First-principles data

| crystal | space group | functional | energy difference between the n-type and p-type doping limits [eV] |
|---|---|---|---|
| LiSiSe$_2$ | P$\bar{1}$ | derived from HSE06, and from the study of doping limits (r2SCAN, against HSE06's band edges) | 1.09 |